DFT results

an unsupported 6-cation-layer ZrO2 (001) slab cleaved from the monoclinic P21/c phase (2×1 cell, bare, doped with 1 Al for Zr and 1 interstitial H per 54 Å² cell, dopants in the second cation layer) was studied in one-shot HSE06 on r²SCAN+rVV10 orbitals and geometries (remark: not checked against measurements), where its solution energy E_sol of Al from corundum and H2O, with release of monoclinic ZrO2 equals 0.113 eV per Al.